Computed values

r2SCAN+rVV10 run on PbBiAuO2 [Cmcm, orthorhombic] finished: bulk modulus B = 61 GPa